DFT results

compound, space group, case, method, remark, result
Ga8Te4SeS3, Pm, "Br substituting for Te (site 4 of 4), 1 in 8", HSE06+D3(BJ), doubtful, calculated widest gap near the Fermi level 1.016 eV
ZrNbSe4, -, "Bi substituting for Zr in a sheet, 1 in 6", hybrid DFT (HSE06), -, work function 5.25 eV
HfAuAl, No. 216, "neutral antisite Au on the Al sublattice (Au_Al), calculated in a cell of 48 atoms", WC, -, calculated widest gap near the Fermi level 0.427 eV; calculated gap between filled and empty levels 0.000 eV
RuRh4, No. 12, "neutral vacancy on the Rh sublattice (V_Rh), calculated in a cell of 30 atoms", N12, -, density of states within about 0.4 eV of the Fermi level 1.324 states/eV per atom
CsCdBiBr6, P312, "(11-20) surface, 3.6 Å film", hybrid DFT (HSE06), -, ionization energy 7.16 eV
RhPd3, No. 221, "neutral C in an interstitial position (C_i), calculated in a cell of 32 atoms", r²SCAN+SOC, -, density of states within about 0.4 eV of the Fermi level 1.466 states/eV per atom
Ta2Pd9Ni, No. 123, "neutral antisite Ta on the Ni sublattice (Ta_Ni), calculated in a cell of 48 atoms", r²SCAN+rVV10, -, density of states within about 0.4 eV of the Fermi level 0.565 states/eV per atom; spin polarisation near the Fermi level -17.46 %; net spin moment of the cell 2.998 μB; largest spin moment on one atom 0.964 μB
LiMgN, F-43m, "(110) surface, 8.8 Å film", sX-LDA, -, ionization energy 4.63 eV
Fe3Co2Ni(110), No. 99, slab thickness = 6.9 Å, DFT (PBEsol), -, calculated band gap 0.00 eV
HfNH, No. 216, "As substituting for N (As_N), with 12.5% arsenic", DSH, -, calculated widest gap near the Fermi level 2.284 eV; calculated gap between filled and empty levels 2.284 eV
Nb3VTe8, No. 166, "2D sheet, number of layers: 3", rVV10, not the ground state, mean distance to the nearest neighbour 2.802 Å; height between the outermost atoms 17.81 Å; mean spacing of the layers 7.042 Å
H2Al2TeSeO10, No. 5, -, SevenNet-0+D3(BJ) (machine-learned potential), -, volume 11.2 Å³/atom
Cs2TeO3, P3, -, mTASK, -, calculated widest gap near the Fermi level 5.374 eV; calculated gap between filled and empty levels 5.374 eV
Ta5NbAs3P3, No. 156, "neutral vacancy on the As sublattice (V_As) (site 2 of 3), calculated in a cell of 36 atoms", DFT (r2SCAN), -, mean outward shift of the defect site's first shell of neighbours -0.030 Å; largest shift of a host atom 0.044 Å
Na3Sr3Sb2Bi, -, "slab model of the (10-10) surface, ≈14-Å-thick layer with the outermost Sr substituted by Ca, indices in the ordered crystal's lattice basis", DFT (PBEsol), -, mean distance to the nearest neighbour 3.162 Å; height between the outermost atoms 12.30 Å; distance from a replaced site to the nearest atom of the rest of the film 3.009 Å
La2PdAl6(10-10), No. 164, slab thickness = 15.7 Å, DFT (r2SCAN), -, mean distance to the nearest neighbour 2.710 Å; distance between the film's outermost nuclei 14.11 Å; shortest distance between two atoms 2.526 Å